First-principles data

We ran PBE on a neutral Pt vacancy in Li₂PtSb (lithium platinum antimonide) (No. 216) (supercell size: 32 atoms) and found that its density of states within about 0.4 eV of the Fermi level is 0.312 states/eV per atom.
We ran r2SCAN on In₃NAsSb (No. 156) and found that its density of states within about 0.4 eV of the Fermi level is 0.150 states/eV per atom.
When AgTeSe₂ (No. 139) is calculated with PBE, the density of states within about 0.4 eV of the Fermi level is 0.464 states/eV per atom and the highest zone-centre vibration of the computed cell is 151.4 cm⁻¹.
When a W dopant on a vanadium site in VO₂(R) (1 of 8 replaced) is calculated with PBE, the density of states within about 0.4 eV of the Fermi level is 0.473 states/eV per atom, the spin polarisation near the Fermi level is 84.85 %, the net spin moment of the cell is 8.998 μB and the largest spin moment on one atom is 1.330 μB.